| compound | space group | system | theory | result |
|---|---|---|---|---|
| KBaSiTe3 | C2/m | (110) surface | r2SCAN | surface energy 0.26 J/m2 |
| Ag8 Cs2 Na2 O20 Rb3 V5 | I-42m, #121 | - | r2SCAN+rVV10 | energy of formation -1.80 eV/atom |
| ZnBeTe2 | R3m | - | HSEsol | net moment 0.00 μB/atom |
| Pd3CdB | Pm-3m | - | r2SCAN | net moment 0.00 μB/atom |